Calculated properties

Formula; Functional; Remark; Result
GaF3 + HN(CH3)2 → Ga(N(CH3)2)F2 + HF (protonolysis, gas phase); PW6B95-D3(BJ)//ωB97X-D3(BJ); -; molar reaction enthalpy ΔrH at T = 298 K 21.6 kJ mol⁻¹
TiF4 + CH3C(O)OH → Ti(CH3C(O)O)F3 + HF (protonolysis, gas phase); ωB97M-V//ωB97X-D3(BJ); this method missed its lab check on transition metals' reaction enthalpies; "molar reaction enthalpy ΔrH at T = 298 K 24.7 kJ mol⁻¹; reaction Gibbs free energy (T = 100 °C, p = 1 bar) 30.4 kJ mol⁻¹; reaction Gibbs free energy (T = 200 °C, p = 1 bar) 32.3 kJ mol⁻¹; reaction Gibbs free energy (T = 300 °C, p = 1 bar) 34.1 kJ mol⁻¹; reaction Gibbs free energy (T = 400 °C, p = 1 bar) 35.9 kJ mol⁻¹"
gas-phase reaction Sc(CH3O)Cl2 + CH3OH → Sc(CH3O)2Cl + HCl; r2SCAN-D4//ωB97X-D3(BJ); the same calculation in ωB97M-V missed its lab check on transition metals' reaction enthalpies; molar reaction enthalpy ΔrH at T = 298 K 29.2 kJ mol⁻¹
the gas-phase protolysis Si(CH3)2(NH2)2 + NH3 → Si(CH3)(NH2)3 + CH4; PW6B95-D3(BJ)//ωB97X-D3(BJ); -; molar reaction enthalpy ΔrH at T = 298 K -70.9 kJ mol⁻¹
gas-phase reaction Mo(NH2)F5 + NH3 → Mo(NH2)2F4 + HF; CCSD(T)//ωB97X-D3(BJ); the same calculation in ωB97M-V missed its lab check on transition metals' reaction enthalpies; molar reaction enthalpy ΔrH at T = 298 K 8.4 kJ mol⁻¹
gas-phase reaction TaH(CH3)2Cl2 + H2 → TaH2(CH3)Cl2 + CH4; r2SCAN-D4//ωB97X-D3(BJ); the same calculation in ωB97M-V missed its lab check on transition metals' reaction enthalpies; molar reaction enthalpy ΔrH at T = 298 K -4.6 kJ mol⁻¹
gas-phase reaction SiCl3I + HI → SiCl2I2 + HCl; ωB97M-V//ωB97X-D3(BJ); -; "molar reaction enthalpy ΔrH at T = 298 K 20.0 kJ mol⁻¹; reaction Gibbs free energy (T = 100 °C, p = 1 bar) 19.6 kJ mol⁻¹; reaction Gibbs free energy (T = 200 °C, p = 1 bar) 19.7 kJ mol⁻¹; reaction Gibbs free energy (T = 300 °C, p = 1 bar) 19.9 kJ mol⁻¹; reaction Gibbs free energy (T = 400 °C, p = 1 bar) 20.1 kJ mol⁻¹"
bimolecular gas-phase exchange InHCl2 + AlH3 → InH2Cl + AlH2Cl; PBE0-D3(BJ)//ωB97X-D3(BJ); not checked against measurements; molar reaction enthalpy ΔrH at T = 298 K -56.0 kJ mol⁻¹
gas-phase reaction MoOCl3F + HF → MoOCl2F2 + HCl; PBE0-D3(BJ)//ωB97X-D3(BJ); the same calculation in ωB97M-V missed its lab check on transition metals' reaction enthalpies; molar reaction enthalpy ΔrH at T = 298 K -11.6 kJ mol⁻¹
bimolecular gas-phase exchange TaBr5 + BCl3 → TaBr4Cl + BBrCl2; ωB97M-V//ωB97X-D3(BJ); not checked against measurements; "molar reaction enthalpy ΔrH at T = 298 K 7.6 kJ mol⁻¹; reaction Gibbs free energy (T = 100 °C, p = 1 bar) 1.0 kJ mol⁻¹; reaction Gibbs free energy (T = 200 °C, p = 1 bar) -1.0 kJ mol⁻¹; reaction Gibbs free energy (T = 300 °C, p = 1 bar) -3.0 kJ mol⁻¹; reaction Gibbs free energy (T = 400 °C, p = 1 bar) -5.0 kJ mol⁻¹"
the gas-phase abstraction Ti(CH3)2Cp2 + Cl → Ti(CH2)(CH3)Cp2 + HCl; PBE0-D3(BJ)//ωB97X-D3(BJ); the same calculation in ωB97M-V missed its lab check on transition metals' reaction enthalpies; molar reaction enthalpy ΔrH at T = 298 K -32.8 kJ mol⁻¹